DFT results

Formula, System, Theory, Remark, "Core-level C 1s binding-energy shift (relative to C bonded to 2 H, N and C in gaseous SiH2(NEt2)2) [eV]"
amorphous SiO2 surface with OH at an areal density of 4.1 nm⁻², "C atom (in C4H12NSi; bonded to 2 H, N and C; one of 2 alike) of the adsorbed product of the step O-H* + SiH2(NEt2)2 → O-SiH2(NEt2)* + HNEt2, 0.69 nm⁻² coverage", HSE06 ΔSCF on r2SCAN+rVV10 geometries, "not checked against measurements; one small patch, and a learned potential made the glass; the surface is metastable, as it has a lower form; the product may have lower forms", -0.02